Simulation summary

B3LYP-D4/C-PCM run on intermediate in the aqueous cleavage of the Si-O bond of Si(OH)2-O in the ring Si(OH)2O(SiH2O)2 (a cluster model of strained SiO2) by F⁻ with NH4⁺, 3 further explicit waters, etchant at 1 mol/L, its parts already together, associative path; at this point: adduct finished: Si-O distance (bond to the leaving group) = 1.807 Å, Si-F distance (new bond) = 1.702 Å, angle between the new bond and the bond to the leaving group = 174 degrees
B3LYP-D4/C-PCM run on the first intermediate in the aqueous cleavage of the Si-O bond of Si(OH)F2-OH by H2F3⁻, 3 further explicit waters, etchant at 1 mol/L, associative path; at this point: adduct finished: Si-O distance (bond to the leaving group) = 1.676 Å
B3LYP-D4/C-PCM run on first TS of the aqueous Si(OH)3-OSiH3 + H3PO4 reaction (Si-O bond breaking, cluster model of SiO2), no further explicit waters, etchant at 1 mol/L, associative path; at this point: Si-O forms and H transfer finished: Si-O distance (bond to the leaving group) = 1.765 Å, magnitude of the imaginary frequency = 254 cm-1, Si-O distance (forming bond) = 1.861 Å, angle between the forming bond and the bond to the leaving group = 87 degrees
B3LYP-D4/C-PCM run on third transition state in the aqueous cleavage of the Si-O bond of Si(CH3)2-O in the ring Si(CH3)2O(SiH2O) (a cluster model of a low-k organosilicate) by HF with H3O⁺, 3 further explicit waters, etchant at 1 mol/L, its parts already together, associative path; at this point: Si-O breaks finished: Si-O distance (bond to the leaving group) = 2.046 Å, magnitude of the imaginary frequency = 156 cm-1
B3LYP-D4/C-PCM run on intermediate in the aqueous cleavage of the Si-O bond of Si(CH2SiH3)(OH)2-OSiH3 (a cluster model of a low-k film or a silane's monolayer) by HF2⁻, 3 further explicit waters, etchant at 1 mol/L, associative path; at this point: adduct finished: Si-O distance (bond to the leaving group) = 1.766 Å, Si-F distance (new bond) = 1.817 Å, angle between the new bond and the bond to the leaving group = 176 degrees
B3LYP-D4/C-PCM run on second intermediate in the aqueous cleavage of the Si-O bond of Si(CH3)2(OH)-OSi(OH)3 (a cluster model of a low-k organosilicate) by H2PO4⁻, 3 further explicit waters, etchant at 1 mol/L, associative path; at this point: adduct finished: Si-O distance (bond to the leaving group) = 1.710 Å
B3LYP-D4/C-PCM run on first transition state in the aqueous cleavage of the Si-O bond of Si(NH2)2(OH)-OSiH3 (a cluster model of silicon oxynitride) by water (helped by NH3), 3 further explicit waters, etchant at 1 mol/L, associative path; at this point: Si-O forms and H transfer finished: Si-O distance (bond to the leaving group) = 1.649 Å, magnitude of the imaginary frequency = 142 cm-1, Si-O distance (forming bond) = 2.361 Å, angle between the forming bond and the bond to the leaving group = 82 degrees
B3LYP-D4/C-PCM run on the second transition state in the aqueous cleavage of the Si-O bond of Si(CH2OH)(OH)2-OSiH3 (a cluster model of a low-k film or a silane's monolayer) by OH⁻, 3 further explicit waters, etchant at 1 mol/L, associative path; at this point: Si-O breaks finished: Si-O distance (bond to the leaving group) = 2.374 Å, magnitude of the imaginary frequency = 172 cm-1